Simulation summary

With r²SCAN, we obtain for Y2In in P63/mmc (+1.2% uniaxial strain along [1-100]) a lowest optical-branch frequency at the BZ center (negative for an imaginary mode) of 68.06 cm⁻¹.
Calculations on Nb<sub>3</sub>C in Cmcm with r²SCAN yield a ΔE<sub>f</sub> of -0.19 eV per atom.
With MS-PBEl, we obtain for CaFe2Si2N in I4/mmm a V/N of 14.1 Å^3/atom.
With revM11, we obtain for NbRhGe in F-43m (+1.5% uniaxial strain along [110]) a theoretical energy band gap of 5.76 eV.
With r2SCAN-L, we obtain for ScZr<sub>3</sub> in P4/mmm (on the lattice of YZr3) an average DOS within approximately ±0.2 eV of the Fermi level of 1.527 states/eV per atom and an avg. Fermi velocity v<sub>F</sub> of 2.154 10⁵ m/s.
Calculations on CGe<sub>3</sub>Si in Imm2 with PBEsol yield a polycrystalline shear wave velocity of 3.562 km s⁻¹ and a Θ<sub>D</sub> (elastic) of 453.1 K.
With HSE06, we obtain for CsCdP in P6<sub>3</sub>/mmc a theoretical minimum direct band gap of 0.983 eV.
Calculations on Ti6Ga2C in P4/mmm (-2% uniaxial strain along [001]) with r²SCAN (remark: without LO-TO splitting) yield an ω<sub>max</sub>(Γ) of 688 cm⁻¹.
With r²SCAN, we obtain for Ru<sub>2</sub>RhNiAl<sub>4</sub> in Pmm2 (-3% uniaxial strain along [100], other dimensions held) a ρ(300 K) of 4.7 μΩ·cm.
Calculations on Cd3ZnS3Te in P3m1 with LDA yield a polycrystalline shear modulus in the Voigt-Reuss-Hill approximation of 17.00 GPa, a modulus of elasticity (Hill average) of 46.59 GPa, an elastic stiffness c11 of 80.70 GPa, an elastic stiffness c12 of 48.00 GPa, an elastic stiffness c13 of 43.51 GPa and an elastic stiffness c33 of 110.0 GPa.
Calculations on InZn in Pmmn with PBEsol yield an average DOS within approximately ±0.2 eV of the Fermi level of 0.343 states/eV per atom, a directionally averaged bare plasma frequency of 10.24 eV and a ⟨ρλ⟩ (orientational average) of 7.266 10⁻¹⁶ Ω m².
With r²SCAN, we obtain for CsTlO<sub>2</sub> in R-3m a ΔE<sub>f</sub> of -1.05 eV per atom.
With HISS, we obtain for CdThF<sub>6</sub> in Fm-3m (on the lattice of CaThF6) a theoretical minimum direct band gap of 9.190 eV.
Calculations on CaLaNi in Cmcm with PBEsol yield a Θ<sub>D</sub> (elastic) of 176.1 K.
Calculations on WNbCSn in P-6m2 with PET-MAD-S 1.6 (machine-learned potential) yield a polycrystalline shear modulus in the Voigt-Reuss-Hill approximation of 76.64 GPa, a modulus of elasticity (Hill average) of 197.0 GPa, an elastic stiffness c11 of 231.0 GPa, an elastic stiffness c12 of 88.50 GPa, an elastic stiffness c13 of 120.9 GPa and an elastic stiffness c33 of 268.6 GPa.
With PBEsol, we obtain for KFeI<sub>4</sub> in P-4 a V/N of 40.5 Å^3/atom.